We ran DFT (PBEsol) on a film with its surfaces parallel to the (0001) planes of Si3N4 (~7 Å thick, outermost N replaced by As) and found that its conduction band minimum below the vacuum level is 4.20 eV. We ran DFT (PBE) on a (0001) slab of alpha-Rh2O3 (thickness t = 7.0 Å) and found that its conduction band minimum below the vacuum level is 4.59 eV.